Simulation summary

r2SCAN gives the (211) surface of Co₂NiGe₂ (space group Pmma, No. 51) a surface energy γ of 1.77 J/m2. r2SCAN gives Ta4BeB3 (space group Pmm2) a rigidity modulus of 213 GPa and a Young's modulus of elasticity of 509 GPa. r2SCAN gives La₅Cu₂ (space group C2/c, No. 15) a volume of 30.5 Å³/atom. r²SCAN+rVV10 gives BiPtS (space group P213) a mass per unit volume of 11.43 g/cm^3, an energy relative to competing phases of 42 meV atom⁻¹, a cohesive energy (E_coh) of 4.25 eV/atom and a density of states at the Fermi level of 0.47 per eV per atom. r2SCAN gives the (112̄1) surface of SrNi₂Pt₃ (space group P6/mmm, No. 191) an electron work function of 4.17 eV. r²SCAN+rVV10 gives the (111) surface of Lu₆Al₂C (space group P4/mmm, No. 123) a surface energy γ of 1.58 J/m2. HSE06 gives Cd₂As₂O₇ (space group C2/c, No. 15) a calculated Eg^dir of 3.95 eV and a calculated band gap including spin-orbit coupling of 3.70 eV. r2SCAN gives the neutral V_N defect in Ti₄CN₃ (space group R3̄m, No. 166) a total magnetic moment difference (cell with one vacancy minus perfect cell) of 0.00 Bohr magnetons. HSE06 predicts that CdIn₄P₄S (space group R3m, No. 160) has a volume of 25.7 Å³/atom. r2SCAN predicts that the (110) surface of LaNbO3(TeO3) (space group P-1) has an ionization potential of 6.52 eV. r2SCAN gives the (112̄1) surface of NdCuIn (space group P6̄2m, No. 189) a H adsorption energy (r2SCAN) of -0.92 eV, a ΔE_CH₃* (r2SCAN) of 0.02 eV and an E_ads(H) − E_ads(CH₃) (r²SCAN) of -0.94 eV. r2SCAN gives LaNiSn₂ (space group Cmcm, No. 63) a mass per unit volume of 7.66 g/cm^3, an energy relative to competing phases of -26 meV atom⁻¹, a cohesive energy (E_coh) of 4.45 eV/atom and a density of states at the Fermi level of 0.47 per eV per atom. r2SCAN predicts that antiperovskite Cr₃GaN (space group Pm3̄m, No. 221) (spin-unpolarized) has a volume of 10.9 Å³/atom. r²SCAN+rVV10 predicts that 2H-NbSe₂ (spin-unpolarized) has an E_form of -0.99 eV/atom. HSE06 predicts that CsGdBeTe₃ (space group Cmcm, No. 63) has a calculated bandgap of 2.06 eV. r²SCAN+rVV10 predicts that SbAsSe₃ (space group Pnma, No. 62) has a mass per unit volume of 5.46 g/cm^3, an energy relative to competing phases of 25 meV atom⁻¹ and a cohesive energy (E_coh) of 2.98 eV/atom.